Computed values

Au2SSe5Th2Tl2 (Amm2, #38) / PBE0 / calculated band gap: 2.8 eV
AsPtSr, slab cut parallel to the (11-20) plane, ~11 Å thick, indexed on the ordered crystal's axes, outermost Sr replaced by Ba / MS1 / calculated band gap: 0.0 eV
Al2As2GaSb (Imm2, #44), (010) slab, 6.2 Å slab / EV93 (remark: doubtful: the gap is so narrow that the bands may be crossed or inverted) / calculated band gap: 0.0 eV
AsGa4InP4 (Cm, #8), (010) slab, 5.9 Å slab / HSE06 / calculated band gap: 1.1 eV
Ca2F8Rh (C2/m, #12), (001) slab, 12.7 Å slab / HSE12s / calculated band gap: 2.6 eV
Ag2HgBr4 (Fmm2) / HSE06 / calculated band gap: 2.5 eV
BiPtSe (Pmn2_1, #31) / r²SCAN / calculated band gap: 0.0 eV [experiment: BiPtSe (pyrite type): band gap 0 eV (a metal, no gap)]
GaRh3, slab cut parallel to the (111) plane, ca. 13 Å thick, outermost gallium exchanged for platinum / HSE12s / calculated band gap: 0.0 eV